Computed values

According to r2SCAN+rVV10, a single Cl adatom on bare α-Al2O3(0001) has a distance to the nearest O atom (at the easiest hop's saddle) of 2.42 Å, a height above the clean surface's outermost atom (at the easiest hop's saddle) of 2.11 Å, a Bader charge (at the easiest hop's saddle) of -0.31 e and a magnitude of its Hirshfeld spin moment (at the easiest hop's saddle) of 0.62 μB.
At the LAK on r2SCAN geometries level, an O atom (bonded to 4 In; 3.69 Å from the defect) at an O vacancy holding two H (charge 0; as two H on metals; the missing O was bonded to 3 In and 1 Zn; nearest metals Zn at 1.9 Å, In at 2.1 Å, In at 2.2 Å, In at 2.7 Å and Zn at 3.2 Å) in amorphous In-Zn oxide (In:Zn = 1:1) (remark: such values missed their lab check; a learned potential made the glass) shows a quadrupole coupling C_Q of ¹⁷O of 5.53 MHz.
According to PBEsol (partly with r2SCAN force constants) + T-matrix and Boltzmann transport, Sb replacing Ga in wurtzite GaN (charge state +2, free-carrier scattering neglected, defect concentration 1 × 10²⁰ cm⁻³, directionally averaged) (remark: the same calculation in r2SCAN missed its lab check on dopants that give free carriers; the defect's scattering is probably a little low) has a reduction of the lattice thermal conductivity at 300 K of 37 % and an added thermal resistivity at 300 K of 2.6 m K/kW.
According to HSE06 on r2SCAN geometries, a Ga atom (bonded to 4 O; 3.65 Å from the defect) at an O vacancy holding one H (charge -1; as H on metal; the missing O was bonded to 2 Ga and 1 Zn; nearest metals Zn at 1.5 Å, Ga at 1.7 Å, Ga at 2.1 Å, In at 3.3 Å and In at 3.8 Å) in amorphous InGaZnO4 of low density (5.24 g/cm³) (remark: such values missed their lab check; a learned potential made the glass; metals trap two of the electrons, and in HSE06 such forms are almost never as stable as charge +1) has a quadrupole coupling C_Q of ⁷¹Ga of 18.2 MHz.
According to RPBE//r2SCAN+rVV10, the reaction SiH3CH3(g) → SiH2CH3* + H* (dissociative adsorption; SiH2CH3 goes to the Ge atom and H to the Si atom) at the two atoms of one dimer (bare Si and bare Ge) on clean Si(001)-(2×1) surface (2.36 nm² supercell) (remark: not checked against measurements) has an adsorption energy before reaction (negative if bound) of 0.04 eV and a reaction energy (from the separated reactants to the product) of -1.28 eV.
At the transition-state theory on ωB97M-V//r2SCAN+rVV10 level, Mo(CO)6 adsorbed on 4H-SiC(0001), with one OH on each top Si atom (0.98 nm² cell, gas at 10 Pa) (remark: not checked against measurements; on the hexagonally stacked one of this polytype's two terraces) shows a log10 of the equilibrium fractional coverage by the intact molecule, ignoring reactions (250 °C) of -9.3.
According to RPBE ΔSCF on r2SCAN+rVV10 geometries, an F atom (bonded to Si of the surface) of adsorbed atomic F on pristine (010) facet of Pnma NiSi (smallest lattice constant b) (surface coverage 0.89 nm⁻²) (remark: its lab check passed, but had no case like this; the thin slab distorts; the surface is metastable, as it has a lower form) has a core-level F 1s binding energy (from the Fermi level, calibrated to one measured line) of 685.03 eV.
At the detailed balance with unit sticking on rev-vdW-DF2 level, Ir(CH₂CHCH₂)₃ on the Si-terminated IrSi(011) surface (axes b < a < c) (remark: this method missed its lab check on binding energies) shows a log10 of the desorption rate constant in s⁻¹ (200 °C) of -4.8, a log10 of the desorption rate constant in s⁻¹ (300 °C) of -0.7 and a log10 of the desorption rate constant in s⁻¹ (400 °C) of 2.1.
At the r2SCAN ΔSCF on r2SCAN+rVV10 geometries level, a C atom (in C2H3O2; bonded to 2 O and C) of reacted acetic acid (split into C2H3O2 (on Zn) and H (on O)) on (0001) face of wurtzite-structure ZnO after hydroxylation, carrying 5.6 OH bridges per nm² (surface coverage 0.92 nm⁻²) (remark: not checked against measurements; the slab has an unscreened polarization field; other products may be lower) shows an initial-state part of the C 1s shift (relative to C bonded to 2 O and C in gaseous AcOH) of -1.30 eV.
According to ωB97M-V//ωB97X-D3(BJ), the gas-phase dissociative ionization e⁻ + InMeF(dmp) → InMeF⁺ + dmp + 2 e⁻ (dmp: 3-dimethylaminopropyl) (remark: not checked against measurements) has a thermochemical threshold energy at 0 K of 10.54 eV.
According to ωB97M-V//r2SCAN+rVV10, the reaction Zn(C2H5)2(g) → ZnC2H5* + C2H5* (dissociative adsorption; ZnC2H5 goes to the P atom and C2H5 to the In atom) at two bonded surface atoms (bare In and bare P) on clean InP(111)A-2×2 (1.80 nm² cell) (remark: not checked against measurements) has an adsorption energy before reaction (negative if bound) of -0.77 eV and a reaction energy (from the separated reactants to the product) of -2.04 eV.
According to PBE0-D3(BJ) on r2SCAN+rVV10 geometries, the reaction Hf-N + NH3 → Hf-NH2 + H-N of one molecule with one Hf-N bond in Hf₂Si₂O₅N₂ (amorphous) (single representative bond, d(Hf–N) = 2 Å, attacked Hf bonded to 5 O + 1 N, leaving N to 2 Si + 1 Hf at 100° and 139° from the bond) (remark: a learned potential made the glass; the attacked bond doesn't fully break; a higher saddle may lie on the way) has a calculated gap of the cell at Γ (at the transition state) of 5.25 eV.
At the r²SCAN level, one additional H atom incorporated in an amorphous Ti₃₅Si₂₂N₄₃ matrix (in one cell, at the highest saddle of the easiest endless path, with nearby atoms Si 1.89, Ti 2.20, Ti 2.37, Ti 2.49, Ti 2.78 Å away) (remark: a learned potential made the glass) shows a Bader charge of H of -0.48 e, a rough partial volume of H of 1.6 Å³, a change in the cell's magnetic moment on adding H of 0.49 μB and a largest displacement of a host atom (one of Si) of 0.49 Å.
At the PBE0-D3(BJ)/SMD//B3LYP-D4 level, the reaction of H₃O⁺(aq) with the ZrO₂ model cluster Zr(OH)₃-OZr(OH)₃ that hydrolyzes the Zr–O bond (hydrolysis reaction, 3 additional explicit waters, etchant concentration 1 mol/L) (remark: this method missed its lab check; includes the metal's uptake of water; the metal may hold too few waters; forms with a further bridge, which can be much lower, were left out) shows a Gibbs energy of the reactant complex relative to the separated reactants (25 °C) of -61.1 kJ/mol, a Gibbs energy of the transition state relative to the separated reactants (Zr-O breaks, 25 °C) of -15.3 kJ/mol and a Gibbs energy of the product complex relative to the separated reactants (25 °C) of -50.4 kJ/mol.
According to HSE06 on r2SCAN geometries, an O atom (bonded to 2 In and 2 Ga; 3.59 Å from the defect) at an O vacancy holding two H (charge +2; as one H on metal and a hydroxyl; the missing O was bonded to 1 In, 1 Ga and 2 Zn; nearest metals Ga at 1.7 Å, Zn at 2.1 Å, Zn at 2.3 Å, In at 2.8 Å and Ga at 3.5 Å) in amorphous In-Ga-Zn oxide (In:Ga:Zn = 1:3:2) (remark: such values missed their lab check; a learned potential made the glass) has a quadrupole coupling C_Q of ¹⁷O of -1.90 MHz.
According to ωB97X-D3(BJ), the RuHCl₃···AlH₂Cl product complex formed by gas-phase ligand exchange between RuCl₄ and AlH₃ (spin singlet) has a Ru-Cl distance (bond that the reaction breaks) of 4.17 Å, a Ru-Cl Mayer bond order (bond that the reaction breaks) of 0.00, a Al-H distance (bond that the reaction breaks) of 3.29 Å, a Al-H Mayer bond order (bond that the reaction breaks) of 0.00, a Ru-H distance (bond that the reaction forms) of 1.52 Å and a Ru-H Mayer bond order (bond that the reaction forms) of 0.83.